{"formula": "hexagonal MnAl₆Si₂", "sg": "P-62m", "xc": "r2SCAN", "elastic tensor component C33 [GPa]": 128.1, "elastic tensor component C44 [GPa]": 68.72, "Poisson's ratio (Voigt–Reuss–Hill average)": 0.252, "longitudinal sound speed in the polycrystalline material [km/s]": 7.470, "isotropic aggregate VS [km/s]": 4.300, "ΘD (elastic) [K]": 574.9}
{"formula": "A15 iron", "case": "neutral V_Fe center (12-fold site), 32-atom cell, from the pure elements", "xc": "r²SCAN+rVV10", "defect formation energy [eV]": 2.22}
{"formula": "tetragonal La₁₂AgAl₃", "sg": "P4/mmm", "case": "Ge_Al center (site 2 of 2), 1 in 6", "xc": "PBEsol", "substitution energy E_sub [eV]": -0.93}
{"formula": "rhombohedral TeSe₂", "sg": "R-3m", "case": "free-standing 2D crystal, 5 layers", "xc": "rVV10", "cleavage energy [J/m²]": 0.46}
{"formula": "HfPtNiIn", "sg": "F-43m", "xc": "PBEsol", "formation enthalpy [eV atom⁻¹]": -0.63}
{"formula": "monoclinic CsAuSe₃(001)", "sg": "C2/c", "case": "14.1 Å film", "xc": "r²SCAN+SOC", "remark": "doubtful: it includes the strain energy of another functional's geometry", "γ_surf [J/m²]": 0.12}
{"formula": "orthorhombic Sc₂Pt₄AlGe(010)", "sg": "Amm2", "case": "7.0 Å film", "xc": "r²SCAN+SOC", "calculated band gap Eg [eV]": 0.00}
{"formula": "tetragonal Rh₁₄CuAl", "sg": "P4/mmm", "case": "neutral Cu_Rh center (site 2 of 5), 32-atom cell, from the pure elements", "xc": "LDA", "remark": "doubtful: it includes the strain energy of another functional's geometry", "defect formation energy [eV]": 0.70}
{"formula": "triclinic In₅AlAs₂Sb₄", "sg": "P1", "case": "P_Sb center (site 2 of 4), 1 in 12", "xc": "r2SCAN", "lattice constant a [angstrom]": 4.452, "lattice parameter b [angstrom]": 8.922, "lattice constant c [angstrom]": 9.994, "average distance from the dopant site to its 4 nearest neighbors [angstrom]": 2.567, "relative variation of the volume per atom [%]": -1.780}
{"formula": "orthorhombic CsKTe₃", "sg": "Cmc2₁", "xc": "vdW-DF-cx", "remark": "doubtful", "electron effective mass m* [mₑ]": 0.67}
{"formula": "WMo2Ge6", "sg": "Fmmm", "case": "(100) surface, 9.3 Å film", "xc": "r2SCAN", "γ_surf [J/m²]": 1.83}
{"formula": "rhombohedral CsNa₂Bi", "sg": "R-3m", "case": "neutral V_Bi center, 32-atom cell", "xc": "r2SCAN", "maximum local spin moment [μB]": 0.021}
{"formula": "MgAgO2", "sg": "Cmmm", "xc": "PBEsol", "average volume per atom [A^3/atom]": 11.7}
{"formula": "In2BiSe4", "sg": "Imma", "xc": "SevenNet-0 (machine-learned potential)", "ΘD (elastic) [K]": 124.0}
{"formula": "trigonal LaScNi₂Ga₂(10-10)", "sg": "P-3m1", "case": "7.4 Å film", "xc": "r2SCAN", "remark": "doubtful: the cells may differ in a second way, such as a distortion that only some of them made, so their differences needn't come from the stated change", "work function φ [eV]": 3.11}
{"formula": "hexagonal Nb₃Te₄", "sg": "P6₃/m", "xc": "r2SCAN", "formation enthalpy [eV atom⁻¹]": -0.56}
{"formula": "triclinic In₇GaGeP₇", "sg": "P1", "case": "far pair", "xc": "PET-OMat-S+D3(BJ) (machine-learned potential)", "defect pairing energy (negative when pairing is favourable) [eV]": 0.171}
{"formula": "monoclinic Al₂NP", "sg": "Cm", "case": "Ge_P center (site 1 of 2), 1 in 8", "xc": "PBEsol", "remark": "doubtful", "net magnetic moment of the simulation cell (spin only) [μB]": 0.231, "maximum local spin moment [μB]": 0.048}
{"formula": "trigonal In₅Ga₃Se₅S₃", "sg": "P3m1", "case": "P_S center (site 1 of 3), 1 in 9", "xc": "r²SCAN+D3(BJ)", "lattice constant a [angstrom]": 3.866, "lattice constant c [angstrom]": 32.58, "average distance from the dopant site to its 3 nearest neighbors [angstrom]": 2.374, "relative variation of the volume per atom [%]": -0.456}
{"formula": "tetragonal SrTiO3", "sg": "I4/mcm", "case": "Lu substituting for Ti, 1 in 8", "xc": "PBEsol", "substitution energy E_sub [eV]": 2.53}
{"formula": "Cu2Ru3O8", "sg": "C2/m", "case": "(100) surface, 4.7 Å film", "xc": "PBEsol+SOC", "net magnetization [μ_B/atom]": 0.08}
{"formula": "monoclinic Be₃Se₂S", "sg": "C2/m", "xc": "rev-vdW-DF2", "average volume per atom [A^3/atom]": 17.5}
{"formula": "SrCuMnTe3", "sg": "P21/m", "case": "(010) surface, 8.3 Å film", "xc": "HSE06", "electronic density of states near the Fermi level (within about 0.2 eV) [states/eV per atom]": 0.225, "spin polarization around the Fermi energy [%]": 97.83, "maximum local spin moment [μB]": 4.426}
{"formula": "calcium peroxide", "case": "(001)-oriented film, about 14 Å thick, with Sr for the outermost Ca", "xc": "HSE06", "calculated band gap Eg [eV]": 3.11}